DFT results

MoCoSi (space group No. 62) by DFT (r2SCAN) -> shear modulus 120 GPa, Young's modulus 310 GPa
Mo₂TcSe₃I (space group No. 2) by r2SCAN+rVV10 -> net magnetic moment 0.00 μB per atom
Cu₃Zn₂Al (space group No. 65) by DFT (r2SCAN) -> product of λ and the phonons' mean square energy in r2SCAN 101 meV², logarithmic mean energy of the phonons that couple in r2SCAN 13.7 meV
Zr₂GeSi₃ (space group No. 59), elements: metals by DFT (r2SCAN) -> energy of the cheapest swap of two unlike atoms -0.07 eV